DFT results

## diamond cubic Si in Fd-3m, Al on Si's site next to In on Si's site, charge -1, spin 1/2, about C3v symmetry, nucleus: Si with 4 Si at 2.35 to 2.36 Å, 7.92 Å from the atom with the most spin, mean of 3 alike
r2SCAN on HSE06 geometries results
remark: the isotropic part lacks core polarization
²⁹Si isotropic hyperfine coupling constant: -11.8 MHz
anisotropic part b of the silicon-29 hyperfine interaction (where A∥ = a + 2b): -1.70 MHz